Calculated properties

Within HSE06, AgCuHgGeSe₄ (I-4) is found to have a calculated direct band gap of 0.432 eV.
Within LDA, Mg5TiAl2 (C222) (remark: doubtful) is found to have an alloy formation enthalpy from the I4/mmm parent compounds Ti₃Al and Mg₃Al of 86.95 meV per atom.
Within HISS, BaCaLi₂P₂ (P-3m1) is found to have a calculated direct band gap of 2.011 eV and a directional harmonic mean hole mass ⟨1/mh*⟩⁻¹ of 0.281 m₀.
RbNaGe2H6 (Pm) was studied in r2SCAN, where its mean atomic volume equals 17 Å³/atom.
Within TM, Rb2TlInO4 (P2/m) is found to have a mean atomic volume of 16 Å³/atom.
Ga₃P₂As (P3m1) (biaxially strained by -3% in the (0001) plane) was studied in PBEsol on HSE06 bands + SOC, where its orientation-averaged electron mobility at 300 K equals 216.0 cm2/V·s, its 300 K electron mobility averaged within the strain plane equals 155.1 cm2/V·s, its cross-plane electron mobility (normal to the strained plane, 300 K) equals 337.6 cm2/V·s, its directionally averaged hole mobility at 300 K equals 554.7 cm2/V·s, its average hole drift mobility in the plane of strain at 300 K equals 773.6 cm2/V·s and its μh (300 K, perpendicular to the strained plane) equals 116.9 cm2/V·s.
PbNi2Sn2O7 (I4/mmm) (on the lattice of BaNi2Sn2O7) was studied in optPBE-vdW, where its mean density of states in a window of roughly ±0.4 eV centred on EF equals 0.110 states/eV per atom, its DOS spin polarization near EF equals 6.80 % and its largest single-site spin moment (m_max) equals 1.561 Bohr magnetons.
Within r2SCAN+rVV10, AuGaTe2 (P3m1) is found to have a heat of formation of 0.0 eV/atom.
Within AM05+U, Ba₃FeBi₂O₉ (P-3m1) (at p = 1.5 GPa) is found to have a mean density of states in a window of roughly ±0.4 eV centred on EF of 0.082 states/eV per atom, a DOS spin polarization near EF of -39.36 % and a largest single-site spin moment (m_max) of 4.150 Bohr magnetons.
MgInCu₃Ag (R3m) was studied in PBEsol, where its calculated energy gap equals 0.0 eV.
Ba2AuN (R-3m) was studied in PBEsol+D3(BJ), where its heat of formation equals -0.7 eV/atom.
Sr₂HfPtO₆ (C2/m) (biaxially strained by +1.5% in the (001) plane) was studied in r2SCAN, where its strain-induced change in total energy equals 4.661 meV per atom and its avg. in-plane stress (+ = tension) equals 3.817 GPa.
BaSrRh₄Ge₂As₂ (Amm2) was studied in r2SCAN, where its calculated energy gap equals 0.0 eV.
Within r2SCAN, Li₂GaScO₄ (I-4) (at the lattice parameters of Li₂GaAlO₄) (remark: without LO-TO splitting) is found to have a maximum zone-center phonon frequency (no LO-TO splitting) of 712 cm⁻¹.
Within r2SCAN, ScInSe2O6F2 (Pm) is found to have an avg. NN distance at the In site (7 neighbors) of 2.183 Å.
Within HSE06, Zn₂SSe (P-4m2) (biaxially strained by +2.4% in the (001) plane) is found to have a calculated energy gap of 2.7 eV.
CoPd5 (P-62m) was studied in PBEsol+SOC, where its mean density of states in a window of roughly ±0.2 eV centred on EF equals 1.403 states/eV per atom, its largest single-site spin moment (m_max) equals 2.164 Bohr magnetons and its largest magnitude of the atomic orbital moment μL equals 0.122 Bohr magnetons.
Within PBEsol, HgInPTe (R3m) is found to have a mean density of states in a window of roughly ±0.2 eV centred on EF of 0.039 states/eV per atom, a VRH shear modulus G of 18.88 GPa, a Young's modulus E in the Hill approximation of 50.48 GPa, a C11 of 78.17 GPa, a C12 of 35.15 GPa and a C13 of 35.54 GPa.
CsAlF₄ (P4/mmm) (at the lattice parameters of RbAlF₄) was studied in PBEsol, where its wavenumber of the lowest-lying optical phonon at the Brillouin zone centre (negative if imaginary) equals 92.85 cm⁻¹.
Cs₄IrO₄ (C2/m) was studied in vdW-DF-C09, where its largest single-site spin moment (m_max) equals 1.530 Bohr magnetons.
Zr₂SiGeO₈ (I-4m2) (biaxially strained by +2% in the (110) plane, cell otherwise fixed) was studied in G0W0+BSE, where its binding energy Eb of the lowest-energy direct exciton equals 0.762 eV, its EX (lowest bright state) equals 6.395 eV and its n at 589 nm including e–h interaction equals 2.046.
Within rev-vdW-DF2, YGaCO (R-3m) (-4.5% uniaxial strain along [1-100], other dimensions held) is found to have a calculated energy gap of 0.6 eV.
PtAl₄Sn (P4/mmm) was studied in r2SCAN, where its ρλ product along [001] equals 17.62 10⁻¹⁶ Ω m².
Within r2SCAN, SrCdBiF (P4/nmm) (+1% [110] uniaxial strain) is found to have a wavenumber of the lowest-lying optical phonon at the Brillouin zone centre (negative if imaginary) of 41.24 cm⁻¹.
Within GLLB-SC, Li₂SnN₂ (P-3m1) is found to have a calculated direct band gap of 3.764 eV.
Ti2MoGa (P4/mmm) was studied in PBEsol, where its heat of formation equals -0.4 eV/atom.
CuPt₃ (Pmmm) was studied in PET-OMAD-S (machine-learned potential), where its VRH shear modulus G equals 58.34 GPa, its Young's modulus E in the Hill approximation equals 161.9 GPa, its νH equals 0.387, its polycrystalline longitudinal sound velocity equals 4.093 km/s, its transverse elastic wave velocity in the polycrystal equals 1.755 km/s and its elastic Debye temperature θD equals 243.7 K.
Within r2SCAN, HgAlGaSe2 (C2/m) (remark: doubtful) is found to have a me* of 0.32 m₀.
Within PBEsol, Y₆In₂GaP₃ (C2/m) (biaxially strained by +1% in the (010) plane) is found to have a mean density of states in a window of roughly ±0.4 eV centred on EF of 0.501 states/eV per atom, a strain-induced change in total energy of 1.991 meV per atom and an avg. in-plane stress (+ = tension) of 1.220 GPa.
In₄P₃Sb (Amm2) was studied in GFN1-xTB (tight binding), where its mean atomic volume equals 28 Å³/atom.
Within HISS, Na₂CuAsSe₄ (I-42m) is found to have a mean atomic volume of 27 Å³/atom.
Within r2SCAN, Rb₂ZnSnTe₄ (I-42m) is found to have a mean atomic volume of 36 Å³/atom.